Pca2₁ ZrO2 with 6.25% In on cation sites, compensated by vacancies on 1.56% of O sites, (001)-oriented film at 0% epitaxial strain, biaxial, one Zr30In2O63 special quasirandom structure, uniform switching through the Pbcm phase, oxygen ions passing through the cation planes / r²SCAN+rVV10 / mean anion travel with respect to the cation sublattice: 0.718 angstrom / effective charge per anion over the polarization reversal path: -2.02 e
amorphous In-Ga-Zn oxide (In:Ga:Zn = 4:2:3), Ga atom (neighbours O at 1.82, 1.91 and 1.95 Å; H at 1.57 Å; nearest metal Zn at 2.97 Å; 1.57 Å from the defect) at an O vacancy with one H 2.7 Å away (charge -1; as H on metal; the missing O was bonded to 1 In, 1 Ga and 1 Zn; the metals nearest to the vacant site are Zn at 1.8 Å, In at 1.8 Å, In at 2.8 Å, In at 2.9 Å and Ga at 3.1 Å) / LAK ΔSCF on r²SCAN geometries (remark: not checked against measurements; a learned potential made the glass; metals trap two of the electrons, and in HSE06 such forms are almost never as stable as charge +1; without the cell's charged background, about 0.2 eV higher per unit of positive charge) / ΔEB(Ga 2p) with respect to the pristine-film Ga average: 0.09 eV
interstitial H atom near the interface of an Al2O3 layer on Ge(001), 0.2 Å into the Ge from interface 1, the upper (001) face of Ge against Al2O3, bonded to 1 O at charge +1, bonded to 1 Ge at charge -1 / TASK (remark: one site in one model; one charge is only metastable; not converged with the cell's size; its depth differs with its charge; the same calculation in HSE06 missed its lab check) / +1/0 trap level above the germanium valence band edge: 1.38 eV
Zn diffusion along the coincidence interface of Cu(111) with C-terminated 3C-SiC(-1-1-1), 13:9 heterointerface supercell, azimuthal angle 13.9°, misfit strain of -1.4% and -1.4% accommodated in SiC / DFT-PBEsol (remark: the same calculation in r2SCAN missed its lab check; an idealized interface) / activation energy for migration of the Zn–vacancy pair on Cu sites along [-101]: 0.70 eV / activation energy for migration of the Zn–vacancy pair on Cu sites along [1-21]: 0.70 eV
a-GaZnO (Ga:Zn = 5:1), hydroxyl's O at interstitial H (charge -1; with two electrons trapped on metals) / LAK ΔSCF on r²SCAN geometries (remark: a learned potential made the glass; without the cell's charged background, about 0.2 eV higher per unit of positive charge; some sites may ionize in a larger cell; some sites aren't minima in HSE06; most sites include a lasting rearrangement of the glass) / average O 1s binding energy shift of 36 sites with respect to the O average in the defect-free film: 0.89 eV / O 1s chemical shift with respect to the average O 1s binding energy in the defect-free film, lowest of 36 sites: -0.06 eV / maximum ΔEB(O 1s) over 36 sites, referenced to the mean for O in the defect-free film: 1.79 eV / mean shift in O 1s core-electron binding energy (ΔCEBE) across the 20 sites whose first coordination shell is 2 Ga, measured from the O average in the defect-free film: 0.95 eV / site-averaged oxygen 1s core-electron binding energy shift (ΔCEBE) for the 6 sites bonded to 2 gallium and 1 zinc atoms, relative to the oxygen mean in the defect-free film: 0.74 eV / site-averaged oxygen 1s core-electron binding energy shift (ΔCEBE) for the 7 sites bonded to 1 gallium and 1 zinc atoms, relative to the oxygen mean in the defect-free film: 0.66 eV
transfer of one chlorine atom from SiHCl3* to the surface, leaving SiHCl2*, on NiSi(111) (Ni/Si-terminated, 1.7 preadsorbed CH2CHCH2/nm²), surface cell area 1.16 nm² / harmonic transition-state theory on r²SCAN+rVV10//rev-vdW-DF2 (remark: the same calculation in rev-vdW-DF2 missed its lab check on clean surfaces' barriers; the saddle is mainly another motion than the bond's breaking) / log10(kf/s⁻¹) at 200 °C: 10.2 / log10(kf/s⁻¹) at 300 °C: 10.4 / log10(kf/s⁻¹) at 400 °C: 10.6 / log10 of the reverse reaction rate per site in s⁻¹ at unit coverages and 300 °C: -3.8
m-HfO2, Lu_Hf–Ta_Hf center, charge +1, spin 1/2, about C1 symmetry, nucleus: Hf with 7 O at 2.03 to 2.29 Å, 2.14 Å from the atom with the most spin / hybrid DFT (HSE06) (remark: the isotropic part lacks core polarization) / ¹⁷⁷Hf Fermi contact hyperfine interaction: -18.2 MHz / dipolar ¹⁷⁷Hf hyperfine coupling constant T (A∥ = a_iso + 2T): -0.81 MHz
HfZrO4 in Pc, C on O's site next to C on O's site, polar orthorhombic phase, Hf and Zr in alternate (001) planes, charge +1, spin 1/2, on the O site with 2 Hf and 2 Zr at a mean 2.19 Å and the O site with 2 Hf and 2 Zr at a mean 2.19 Å, about C1 symmetry, nucleus: O with 2 Hf at 2.05 to 2.12 Å and 1 Zr at 2.06 Å, 2.71 Å from the atom with the most spin / DD-PBE0 on HSE06 geometries (remark: this charge is never the stable one) / ¹⁷O Fermi contact term: -8.18 MHz / anisotropic ¹⁷O hyperfine coupling constant b (A∥ = a + 2b): -4.04 MHz / nuclear quadrupole coupling constant of ¹⁷O: 1.30 MHz / net spin within the atom's Voronoi cell: 0.029 electrons
3C-SiC:Se (F-43m, [Se] = 1.5×10²¹ cm⁻³, 3.12% of Si sites), neutral impurities periodically arranged on sites of -43m symmetry, undoped crystal's r2SCAN cell dimensions, no spin-orbit interaction / TASK on r²SCAN geometries (remark: not checked against measurements; another form is close in energy, and other methods may prefer it) / free electrons per dopant: 2
a C vacancy near the interface of SiO2 on 4H-SiC(1-100), 0.2 Å into the 4H-SiC from interface 1, at a site bonded to 1 O + 3 Si, Fermi level at the VBM of 4H-SiC, against graphite / DFT (r2SCAN) (remark: one site in one model; the defect moves or rebonds away from this site; its rebonding leaves an atom further out short of a bond; not checked against measurements) / defect formation energy E_f for q = +1: -3.36 eV / defect formation energy E_f for q = 0: -2.22 eV / defect formation energy E_f for q = -1: 1.11 eV
the gas-phase silylation RuF5 + SiHCl3 → Ru(SiCl3)F4 + HF / r²SCAN-D4//ωB97X-D3(BJ) (remark: not checked against measurements; a species has a lower, rearranged form) / ΔHr(T = 298 K): -117.1 kJ/mol
h-BN in P63/mmc, Mg on B's site next to Si on B's site, at the measured lattice, charge +1, spin 1/2, about C1 symmetry, nucleus: N with 2 B at 1.43 to 1.44 Å and 1 Mg at 2.00 Å, with the most spin / r²SCAN on HSE06 geometries (remark: in a test radical the isotropic part was over 25% off the all-electron value) / isotropic part of the nitrogen-14 hyperfine tensor: 60.7 MHz / nitrogen-14 anisotropic hyperfine parameter (A∥ − a)/2: 33.6 MHz
adsorbed PH3 on a bare β-Si3N4 (10-10) surface, coverage 0.76 × 10¹⁴ cm⁻², molecular state / rev-vdW-DF2//r²SCAN+rVV10 (remark: not checked against measurements) / adsorption energy E_ads (negative = exothermic): -1.22 eV
clean RuO2(110) surface, ordered monolayer of the amine C6H7N (R-NH2 → RNH2*, R = phenyl) / rev-vdW-DF2 (remark: this kind of calculation missed its lab check; r2SCAN+rVV10's magnetism here may be an artefact; at one density or more, without spin, though the layer may be magnetic) / surface density that minimises the energy per adsorbed molecule (2.55, 3.4 and 5.1 compared): 2.55 molecules/nm²
wurtzite GaN, As_N–Be_Ga center, charge 0, spin 1/2, about Cs symmetry, nucleus: Ga with 3 N at 1.92 to 1.93 Å and 1 As at 2.30 Å, 2.3 Å from the atom with the most spin / hybrid DFT (HSE06) (remark: the isotropic part lacks core polarization) / ⁶⁹Ga isotropic hyperfine coupling: -38.2 MHz / b(⁶⁹Ga) (axial hf term, A∥ = a + 2b): 5.15 MHz
a-GaZnO (Ga:Zn = 1:1), O atom (bonded to 2 Ga and 1 Zn; 2.93 Å from the defect) at an O vacancy holding two H (charge +2; as one H on metal and a hydroxyl; the missing O was bonded to 2 Ga and 1 Zn; nearest metals Ga at 1.8 Å, Zn at 2.2 Å, Ga at 2.9 Å, Zn at 3.1 Å and Ga at 3.2 Å) / DFT (r2SCAN) (remark: such values missed their lab check; a learned potential made the glass) / ¹⁷O quadrupolar coupling constant C_Q: 5.04 MHz / asymmetry parameter η of the electric field gradient tensor: 0.49